DFT results

At the Quantum ESPRESSO (PBE, charged gate) level, H|Ge1Si2|Cl at −1% strain with 20×10¹² holes per cm² shows a Stark-induced change in the band gap of 76 meV and a capacitance-equivalent oxide thickness of 1.67 nm. According to r²SCAN+rVV10, InOF (R-3m) has a calculated bandgap energy of 2.11 eV.